[PET-OMAD-S (machine-learned potential)] tetragonal MgY₂ScN in P4/mmm, tetragonal: K_0 = 81 GPa
[DFT-PBEsol] tetragonal Y₂FeZnC in P4/mmm, tetragonal: K_0 = 115 GPa
[DFT-PBEsol] monoclinic Li₃SbSeS₃ in Cm, monoclinic: K_0 = 30 GPa
[DFT-PBEsol] cubic LiHfPdAl in F-43m, cubic: K_0 = 128 GPa
[DFT-PBEsol] hexagonal RbGaPH in P6₃mc, hexagonal: K_0 = 40 GPa
[MACE-MPA-0 (machine-learned potential)] tetragonal Ag₃InAl₂Se₆ in I-4, tetragonal: K_0 = 47 GPa
[DFT-r2SCAN] cubic Hf₂C in Fd-3m, cubic: K_0 = 156 GPa
[PBE0-1/3] Zn5S4Te in I-4m2: K_0 = 71 GPa